Computed values

SrLa2Ag2 [Cmcm, No. 63] by r2SCAN -> E_f -0.18 eV atom⁻¹
Ti11Co4Pt9 [P2/m, No. 10] by r2SCAN -> absolute value of the spin moment μ_S at the Co site (SOC included) 0.46 μ_B, total spin magnetic moment with spin-orbit coupling 2.33 μB per formula unit
SrMn2S4 [Fdd2, No. 43] by r2SCAN -> mean local plus induced spin moment per Mn atom 3.9 μ_B
Ti2CoGa [P4/mmm, No. 123] by r2SCAN -> E_f -0.44 eV atom⁻¹
YAgAuZn [F-43m, No. 216] by r2SCAN -> E_f -0.43 eV atom⁻¹
KAu4Sn6 [Fddd, No. 70] by r2SCAN -> stiffness coefficient c11 95.9 GPa, stiffness coefficient c12 46.8 GPa, stiffness coefficient c13 51.4 GPa, stiffness coefficient c22 100 GPa, stiffness coefficient c23 43.4 GPa, stiffness coefficient c33 92.5 GPa
Nb2GaC [R3m, No. 160] by r2SCAN -> shear modulus G 115 GPa, Young's modulus E 287 GPa, negative ratio of transverse to axial strain 0.25, density ρ 7.71 g cm⁻³, inverse volume compressibility 189 GPa, Ranganathan–Ostoja-Starzewski anisotropy index 0.20; vs experimental value: Nb2GaC (P63/mmc): density 7.73 g/cm³ (theoretical density from lattice parameters)
PrPtAl [Pnma, No. 62] by r2SCAN -> volume-normalised absorption cross-section of a small spherical particle in water over 400–700 nm 21 μm²/μm³, volume-normalised absorption cross-section of a small spherical particle in water over 700–1350 nm 4.8 μm²/μm³
CaMg2BiAs [P3m1, No. 156] by r²SCAN+rVV10 -> stiffness coefficient c11 90.8 GPa, stiffness coefficient c12 32.2 GPa, stiffness coefficient c13 24.2 GPa, stiffness coefficient c33 81.1 GPa, stiffness coefficient c44 35.9 GPa, stiffness coefficient c14 1.8 GPa
LaIr3Ga4 [P4/mmm, No. 123] by r2SCAN -> ρλ along the worst axis 15.2 ×10⁻¹⁶ Ω m²
GdHPo [P-6m2] by r2SCAN -> H quadrupolar coupling magnitude 0.023 MHz, highest-frequency H NQR line 0.017 MHz, main component V_zz of the EFG tensor at Po 18.3 ×10²¹ V/m², Po-site field-gradient asymmetry parameter 0.00
La6SnTe5 [C2/m] by r²SCAN+rVV10 -> ρλ along the worst axis 21.8 ×10⁻¹⁶ Ω m²